RPBE//rev-vdW-DF2 run on step from cyclo[CCHCH(O)CHCH]* and O* (initial state) to cyclo[CCCH(O)CHCH]* and OH* (final state) on the Mo(321) facet finished: ΔE‡ from the separately adsorbed reactants = 1.46 eV
r²SCAN+rVV10//rev-vdW-DF2 run on surface step N2H4* + Cl* → NH2NH* + HCl* on an Ru(0001) slab carrying 6.9 preadsorbed Cl atoms per nm², lateral cell area: 1.02 nm² (remark: the same calculation in rev-vdW-DF2 missed its lab check on clean surfaces' barriers; the barrier may be too high, as the path starts above the reactants' lowest state) finished: ΔE‡ from the separately adsorbed reactants = 1.72 eV
r²SCAN+rVV10//rev-vdW-DF2 run on the reaction cyclo[CCH(O)CH2CH2CCHCHCH]* + O* → cyclo[C(O)CCHCHCHCCH2CH2]* + OH* on Rh(211) (remark: the same calculation in rev-vdW-DF2 missed its lab check; the slab's lower magnetic state isn't used) finished: ΔE‡ from the separately adsorbed reactants = 1.19 eV